First-principles data

With r²SCAN, we obtain for BaPd(PO4)2 (R-3) a vibrational free energy (50 K) of 87 meV/atom, a vibrational free energy (100 K) of 86 meV/atom, a vibrational free energy (200 K) of 77 meV/atom, a vibrational free energy (298 K) of 62 meV/atom, a vibrational free energy (600 K) of -15 meV/atom and a vibrational free energy (1000 K) of -170 meV/atom. Calculations on La2Hf2O7 pyrochlore with r²SCAN yield a highest polar longitudinal frequency of 646 cm-1. Calculations on B4 MgS with r²SCAN yield a strongest infrared line of 340 cm-1, a strongest infrared line's intensity of 499 km/mol, a total infrared intensity of 768 km/mol and a highest polar longitudinal frequency of 436 cm-1. In the lab, MgS (NaCl type, Fm-3m) shows a zone-centre LO phonon of 430 cm⁻¹. With r²SCAN + SOC, we obtain for n-type carriers in stannite Cu2HgSnTe4 (remark: The undoped crystal's own electrons and holes change the coefficient by 10 μV/K or more up to 10¹⁹ per cm³ at 300 K, up to 10²⁰ at 600 K and up to 10²⁰ at 900 K, and the second set's often at heavier doping and lower temperature too. Those values hang on the overlap, and on giving electrons and holes the same relaxation time. r2SCAN can close a real gap. HSE06 gives these bands a gap of 0.19 eV) a Seebeck coefficient at 300 K (doping 1e+18 per cm³) of -8 μV/K, a Seebeck coefficient at 300 K (doping 1e+19 per cm³) of -11 μV/K, a Seebeck coefficient at 300 K (doping 1e+20 per cm³) of -39 μV/K and a Seebeck coefficient at 300 K (doping 1e+21 per cm³) of -18 μV/K.